compound  symmetry  method  result
Ru₂HfSr₃O₉  #164  PBEsol  formation energy -2.4 eV per atom
Ba₃GeO₅  #215  PBEsol+D3(BJ)  computed width of the largest electronic gap close to EF 2.399 eV; computed ε(lowest unoccupied) − ε(highest occupied) 2.399 eV